DFT results

- Au4Se4Br3Cl (P1, no. 1): HSE06+D3(BJ) (remark: doubtful) hole mass (harmonic mean over directions) 1.210 m_e
- WMoRu5Ir (Amm2): GGA-PBEsol elastic Debye temperature 509.3 K
- VB2 (R-3m, no. 166), in the WB2 lattice: PBEsol+DMFT largest lasting moment of a d shell in the paramagnet 0.262 μB, largest instantaneous moment of a d shell 1.805 μB, mass enhancement of the quasiparticles 1.291
- CuTaN2 (P4/mmm, no. 123): HSE (remark: doubtful: it includes the strain energy of another functional's geometry) formation energy -0.25 eV/atom